* CuMnGe (F-43m): PBE crystal density 6.66 g/cc, signed distance to the hull of all other phases (positive above) 186 meV/atom, cohesive energy Ec 3.61 eV per atom, D(EF) 0.27 per eV per atom
* Be22Mo (Fd-3m): r²SCAN crystal density 2.53 g/cc, signed distance to the hull of all other phases (positive above) 21 meV/atom, cohesive energy Ec 3.93 eV per atom, D(EF) 0.15 per eV per atom; vs experiment: density 2.485 g/cm³ (X-ray density)
* Sn4Mn6YGe2 (P6/mmm): r²SCAN atomic volume 18 Å³/atom
* SnTl2S3 (P-1): r²SCAN magnetic moment per atom 0.0 μ_B/atom